Calculations on the aqueous half-reaction [PtCl2(OH)3(H2O)]⁻ + 2 H⁺ + 2 e⁻ ⇌ [PtCl2(OH)(H2O)]⁻ + 2 H2O with PBE0-D3(BJ)/SMD//B3LYP-D4 with 12 explicit outer waters (remark: the method's mean absolute error on like measurements is 0.19 V) yield a standard reduction potential vs SHE of 1.09 V. With PBEsol ΔSCF on r²SCAN+rVV10 geometries, we obtain for an O atom (in C3H6O; bonded to C, and to Si of the surface) of reacted acetone (turned into C4H9O (with CH3 from the slab, on Si)) on α-cristobalite SiO2(101) surface with 2.4 OSi(CH3)3 and 2.4 OH groups per nm² (θ = 0.61 nm⁻²) (remark: its lab check passed, but had no case like this; one of several forms of this termination; other products may be lower) a core-level O 1s binding energy (from the vacuum level of the adsorbate-free surface, calibrated to one measured line) of 536.34 eV and a core-level O 1s binding-energy shift (relative to the substrate's own line) of -0.88 eV. Calculations on an H atom (of a hydroxyl; nearest O at 0.977 and 1.99 Å; its O has Zn at 2.03 Å (which has 5 O), In at 2.14 Å (3 O)) at interstitial H (charge -1; as a hydroxyl; nearest metals Zn at 2.5 Å, Ga at 2.5 Å, In at 2.6 Å, In at 2.7 Å and Zn at 3.0 Å) in InGaZnO4 in a low-density amorphous state at 5.24 g/cm³ with HSE06 on r²SCAN geometries (remark: such values missed their lab check, which had only other elements; a learned potential made the glass; metals trap two of the electrons, and in HSE06 such forms are almost never as stable as charge +1; includes a lasting rearrangement of the glass) yield a quadrupole coupling C_Q of ²H of 0.261 MHz and a field-gradient asymmetry η of 0.01. Calculations on the A step (close-packed, with a square microfacet) on the (111) surface of NiSi2 (fluorite structure, unreconstructed, terrace ending in a whole Si-Ni-Si layer, one layer high, from the vicinal (335) surface with terraces 12.1 Å wide, second lowest-energy edge termination in PBEsol at midway chemical potentials, whose least coordinated atom is Si with 5 neighbours, with 1 more Si atom per period than the crystal and its terraces would have, mean over the Si atoms with 6 neighbours within 2.80 Å) with DFT-PBEsol yield an outward displacement from the bulk site (normal to the vicinal surface) of -0.09 Å and a mean change in its bond lengths from the bulk of -1.8 %. With r²SCAN ΔSCF on r²SCAN+rVV10 geometries, we obtain for a Cl atom (in Cl4Mo; bonded to Mo; one of 2 alike) of reacted MoCl5 (split into Cl4Mo (on Mo and O) and Cl (on Mo)) on Mo(110)-(2×1) with 0.5 ML of O in threefold hollow sites (θ = 0.89 nm⁻²) (remark: not checked against measurements; other products may be lower) a core-level Cl 2p3/2 binding-energy shift (relative to Cl bonded to H in gaseous HCl, after adding the adsorbate-free surface's work function) of -4.92 eV, an initial-state part of the Cl 2p3/2 shift (relative to Cl bonded to H in gaseous HCl, after adding the adsorbate-free surface's work function) of -0.82 eV and a final-state (screening) part of the Cl 2p3/2 shift (relative to Cl bonded to H in gaseous HCl, after adding the adsorbate-free surface's work function) of -4.10 eV. With RPBE-D3//r²SCAN+rVV10, we obtain for TiCl4 adsorbed on hydroxylated monoclinic ZrO2(001), with 7.5 bridging OH per nm² (coverage 0.93 per nm², reacted: split into TiCl3 (on O and Zr) and Cl (on Zr), 1 Ti-Cl bond opened) (remark: not checked against measurements; other products may be lower) a reactive adsorption energy from the gas (negative if exothermic) of -1.39 eV. Calculations on the reaction [C4H9O3P]H* + Hf(MeCp)2Me(OMe) → [C4H9O3P]Hf(MeCp)2(OMe)* + CH4 (Hf(MeCp)2Me(OMe) = methoxo(methyl)bis(methylcyclopentadienyl)hafnium) at a full inhibitor layer of butylphosphonic acid (bound by BuPO3H2 + OH* → PC4H10O3* + H2O; 3.3 per nm²), less one molecule per cell, on amorphous HfO2 surface bearing 6.7 OH groups per nm² (10 Pa gas pressure, 1.19 nm² cell) with transition-state theory on ωB97M-V//r²SCAN+rVV10 (remark: not checked against measurements; an unconfirmed saddle; one patch of a glass that a learned potential made; with estimated vibrations) yield a log10 of the net rate per site in s⁻¹, ignoring competing reactions (150 °C) of -0.2, a log10 of the net rate per site in s⁻¹, ignoring competing reactions (250 °C) of -0.1 and a log10 of the net rate per site in s⁻¹, ignoring competing reactions (350 °C) of -0.3. Calculations on F_i in a-In-Ga-Zn-O (In:Ga:Zn = 3:1:2) (fluoride site at q = -1, bond lengths F–Ga 1.83 Å and F–In 2.24 Å, E_F at the CBM, referenced to ½F2) with DFT-HSE06 (remark: a learned potential made the glass; not checked against measurements; one site in one model) yield a formation energy (charge -1) of -2.87 eV.